Calculated properties

- Co2NiSi [I-4m2]: r²SCAN incompressibility 215 GPa
- Mg8Zn3GaSe12 [Cm]: r²SCAN incompressibility 49 GPa
- Sc2NSe [R-3m]: r²SCAN incompressibility 134 GPa
- MgIr2O4 [Fd-3m]: r²SCAN incompressibility 184 GPa